Within r2SCAN, from the Fermi surface, Ni3S4 in Fd-3m is found to have a mean plasma frequency of 2.89 eV. Within r²SCAN, AgBC4N4 in P-43m (remark: without LO-TO splitting) is found to have a highest Γ-point phonon frequency of 2321 cm^-1. Y3CoO6 in R-3 was studied in r²SCAN, where its enthalpy of formation equals -3.18 eV atom⁻¹. Al4SiO8 in C2/m was studied in Boltzmann equation in r2SCAN, where its coherence fraction κC/(κP + κC) at 600 K from r2SCAN BTE calculations equals 9.00 %, its κph anisotropy ratio (max/min, 600 K, r2SCAN-BTE) equals 2.35, its lowest principal lattice thermal conductivity at 600 K from the phonon Boltzmann equation with r2SCAN force constants equals 7.73 W m-1 K-1, its average frequency-normalised phonon linewidth at 600 K (Boltzmann transport, r2SCAN) equals 2.40 % and its average lattice thermal conductivity at 600 K (r2SCAN) equals 12.3 W m-1 K-1. TlAgCdTe3 in Cm was studied in r²SCAN (remark: without scattering by electrons), where its κL along a at 300 K (BTE, r2SCAN) equals 1.78 W m-1 K-1, its r2SCAN lattice thermal conductivity κL in the b direction at 300 K from the phonon Boltzmann equation equals 1.89 W m-1 K-1, its κL along c at 300 K (r2SCAN-BTE) equals 1.64 W m-1 K-1, its direction-averaged phonon thermal conductivity of the isotopically pure crystal at 300 K from the Boltzmann transport equation with r2SCAN equals 1.78 W m-1 K-1 and its r2SCAN Boltzmann-transport lattice thermal conductivity κl along the best-conducting direction at 300 K equals 1.89 W m-1 K-1. dolomite-type MgCd(CO3)2 in R-3 was studied in r2SCAN+rVV10, where its net magnetic moment μ equals 0.00 μB/atom. Within r²SCAN, MgInF5 in C2/c is found to have an enthalpy of formation of -3.23 eV atom⁻¹. Within r2SCAN+rVV10, a (111) slab of Cs2In7Sb in P-4m2 is found to have a surface energy γ of 0.56 J/m². Within phonons alone in r2SCAN, at 300 K, La4PtIn12 in Im-3m is found to have a r2SCAN electron mean free path at 300 K of 10.6 nm. Within DD-RSH-CAM with spin-orbit coupling, Hg2SnS4 in I-42m is found to have a calculated bandgap energy of 2.04 eV. Ba2PdCu in R3m was studied in anisotropic Eliashberg theory in r2SCAN, where its Tc (anisotropic Eliashberg, r2SCAN) equals 0.0 K. Zn2AsI in I-42d was studied in AMSET without the carriers' screening of phonons (r2SCAN's bands fitted to HSE06's, with spin-orbit coupling), where its μh (AMSET, 900 K) equals 4 cm2/V·s, its peak thermoelectric power factor (PF) for holes calculated with AMSET at 900 K equals 8.3 μW/(cm K²), its Seebeck coefficient calculated with AMSET at 900 K and a hole concentration of 10¹⁹ cm⁻³ equals 484 μV K⁻¹, its maximum p-type thermoelectric figure of merit at 900 K (assumed κL) equals 0.54, its hole mobility μh at 900 K along the second-highest-mobility axis (AMSET) equals 4 cm2/V·s and its Fröhlich scattering rate for holes in the pristine material at 900 K equals 416.7 per ps.